Calculated properties

* monolayer Bi2Se3 on RuO2(110): r²SCAN+rVV10 with HSE06 band edges (remark: this method failed a lab check: a barrier's change between two contacts, against spectra) n-type barrier height -0.166 eV
* Mg2NiIrAs2 (space group Ibam, no. 72), Mössbauer hyperfine parameters of 193Ir: r²SCAN ΔEQ(Ir) -0.88 mm/s, Vzz at the Ir nucleus -5.68 ×10²¹ V/m², EFG asymmetry parameter η at the Ir site 0.21
* La2PtGa (space group P21/m, no. 11): r²SCAN Vzz at the Pt nucleus 32.3 ×10²¹ V/m², EFG asymmetry parameter η at the Pt site 0.31
* monoclinic BiScO3(010)/orthorhombic Ag2SeO4(011) stack: r²SCAN+rVV10 interface separation energy 0.83 J/m², dipole potential step across the interface -0.87 eV
* Sr2Ag3AuSn4 (space group P-4m2, no. 115), Mössbauer hyperfine parameters of 197Au: r²SCAN ΔEQ(Au) -0.30 mm/s, Vzz at the Au nucleus -2.83 ×10²¹ V/m², EFG asymmetry parameter η at the Au site 0.00
* cubic LaPb3(110) on a rhombohedral GeTe(11-20) substrate: r²SCAN+rVV10 with HSE06 band edges (remark: this method failed a lab check: a barrier's change between two metals on one substrate) p-type barrier height 0.19 eV
* CsCeHgTe3 (space group Cmcm): r²SCAN+rVV10 magnitude of CQ(Hg) 134 MHz, highest NQR transition frequency for Hg 68.6 MHz
* CrFe2Pt9 (space group P4/mmm): r²SCAN with spin–orbit coupling Cr orbital moment for magnetization along the c axis 0.064 Bohr magnetons, Fe orbital moment for magnetization along the c axis 0.056 Bohr magnetons, orbital moment μL of Cr for spins parallel to the a axis 0.065 Bohr magnetons, orbital moment μL of Fe for spins parallel to the a axis 0.067 Bohr magnetons
* calcium disulfate (space group P-1, no. 2), conduction-band electrons: r²SCAN with spin–orbit coupling Seebeck coefficient at 600 K and a carrier concentration of 1e+21 cm⁻³ -35 uV/K
* Sc6IrGe2 (space group P-62m, no. 189), Mössbauer hyperfine parameters of 193Ir: r²SCAN ΔEQ(Ir) 2.25 mm/s, Vzz at the Ir nucleus 14.6 ×10²¹ V/m², EFG asymmetry parameter η at the Ir site 0.00
* rhombohedral lanthanum aluminium oxide (space group R-3c, no. 167), hydrogen-hydrogen pair (H_i–H_i): HSE06 total magnetization for charge state q = -2 0 Bohr magnetons
* tetragonal ZnSnP2(110)/cubic SiGe(110): r²SCAN+rVV10 (remark: not checked against measurements) VBO (ZnSnP2 relative to SiGe) -0.52 eV, CBO (ZnSnP2 relative to SiGe) 0.08 eV
* LaOsGe3 (space group I4mm, no. 107): r²SCAN Vzz at the Os nucleus -3.83 ×10²¹ V/m², EFG asymmetry parameter η at the Os site 0.00
* Cs2LiVCl6 (space group P-3m1, no. 164): r²SCAN+U+rVV10 paramagnetic Curie temperature θp -3.5 K
* YAl3N4 (space group Cm, no. 8), nitrogen antisite on the aluminum site (N_Al), site at 0.75 0 0.41, multiplicity 2, Wyckoff letter a: r²SCAN with HSE06 band edges number of unpaired electrons in the +2 charge state 0.00
* Pb(111) on top of Mo2C(101): r²SCAN+rVV10 work of interfacial separation per unit area 1.92 J/m², work of adhesion (capped at twice the metal surface energy) 0.93 J/m², wetting angle θ 0 °